DFT results

TiCoSn (space group P-62m)
functional: DFT (PBEsol)
mean density of states in a window of roughly ±0.2 eV centred on E<sub>F</sub>: 0.649 states/eV per atom
spin polarization near the Fermi level: 31.22 %
maximum local spin moment: 0.583 μ_B